Calculated properties

amorphous InGaZnO₄, O atom (bonded to 1 Ga and 2 Zn; 3.42 Å from the defect) at interstitial H (charge -1; as a hydroxyl; nearest metals Ga at 2.2 Å, Zn at 2.4 Å, Ga at 2.4 Å, In at 2.9 Å and Ga at 3.0 Å); LAK on r²SCAN geometries (remark: such values missed their lab check; a learned potential made the glass; metals trap two of the electrons, and in HSE06 such forms are almost never as stable as charge +1; includes a lasting rearrangement of the glass); ¹⁷O QCC (C_Q) 5.04 MHz